r2SCAN+rVV10 gives a Fe-on-Mo substitution (Fe<sub>Mo</sub>) (next to 4 S and 2 Se) in orthorhombic Mo<sub>3</sub>VS<sub>4</sub>Se<sub>4</sub> (Imm2) (site fraction 1/6) a lattice constant a of 3.216 Å, a lattice constant b of 25.42 Å, a lattice constant c of 5.567 Å, a mean distance from the doped site to its 6 nearest neighbours of 2.346 Å and a change in volume per atom of -0.676 %.